Calculated properties

compound & symmetry & case & functional & remark & result \\
\hline
WC & P-6m2 & Mg migration by the vacancy mechanism, on W's site, paired with a vacancy of W, rich limits set by the pure elements or spontaneous vacancies, ignoring other compounds & RPBE on r²SCAN geometries & the same calculation in r2SCAN missed its lab check; may not be converged with the cell's size; diffusion in real samples may be far faster & activation energy of diffusion with equilibrium vacancies (W-rich) 8.78 eV; activation energy of diffusion with equilibrium vacancies (C-rich) 8.37 eV \\
nickel monoaluminide & Pm$\bar{3}$m, cubic & vacancy-mediated Ta diffusion, Ni sublattice, paired with V_Ni, rich limits at the elemental references or the onset of spontaneous vacancy formation, other compounds not considered & PBEsol on r²SCAN geometries & the same calculation in r2SCAN missed its lab check; an upper bound; diffusion in real samples may be far faster & activation energy of diffusion with equilibrium vacancies (Ni-rich) 3.61 eV; activation energy of diffusion with equilibrium vacancies (Al-rich) 2.49 eV \\
ruthenium aluminide & Pm$\bar{3}$m, cubic & vacancy-mediated Co diffusion, Al sublattice, paired with V_Al, rich limits at the elemental references or the onset of spontaneous vacancy formation, other compounds not considered & r2SCAN meta-GGA & this method missed its lab check; an upper bound; the vacancy wasn't relaxed in its final electronic state; diffusion in real samples may be far faster & activation energy of diffusion with equilibrium vacancies (Ru-rich) 5.90 eV; activation energy of diffusion with equilibrium vacancies (Al-rich) 7.32 eV \\
tungsten & Im$\bar{3}$m, cubic & vacancy-mediated Si diffusion, substitutional on the W site, paired with V_W & optB86b-vdW on r²SCAN geometries & the same calculation in r2SCAN missed its lab check on differences between solutes & activation energy of diffusion with equilibrium vacancies 4.81 eV; activation energy of diffusion at a fixed vacancy concentration 1.54 eV \\
ruthenium & P6$_{3}$/mmc, hexagonal & vacancy-mediated Ni diffusion, substitutional on the Ru site, paired with V_Ru & RPBE on r²SCAN geometries & the same calculation in r2SCAN missed its lab check on differences between solutes & activation energy of diffusion with equilibrium vacancies 4.42 eV; activation energy of diffusion at a fixed vacancy concentration 1.78 eV \\
titanium nitride & Fm$\bar{3}$m, cubic & Ti vacancy hopping, self-diffusion, element-rich limits from the pure elements or the onset of spontaneous vacancy formation, other compounds neglected & PBEsol on r²SCAN geometries & the same calculation in r2SCAN missed its lab check; diffusion in real samples may be far faster & activation energy of diffusion with equilibrium vacancies (Ti-rich) 6.54 eV; activation energy of diffusion with equilibrium vacancies (N-rich) 4.00 eV \\
tantalum nitride & P$\bar{6}$m2, hexagonal & vacancy-mediated Co diffusion, N sublattice, paired with V_N, rich limits at the elemental references or the onset of spontaneous vacancy formation, other compounds not considered & PBEsol on r²SCAN geometries & the same calculation in r2SCAN missed its lab check; a lower path may be missing; diffusion in real samples may be far faster & activation energy of diffusion with equilibrium vacancies (Ta-rich) 4.31 eV; activation energy of diffusion with equilibrium vacancies (N-rich) 6.97 eV \\
tantalum carbide & Fm$\bar{3}$m, cubic & vacancy-mediated Ti diffusion, Ta sublattice, paired with V_Ta, rich limits at the elemental references or the onset of spontaneous vacancy formation, other compounds not considered & PBEsol on r²SCAN geometries & the same calculation in r2SCAN missed its lab check; diffusion in real samples may be far faster & activation energy of diffusion with equilibrium vacancies (Ta-rich) 8.96 eV; activation energy of diffusion with equilibrium vacancies (C-rich) 8.53 eV \\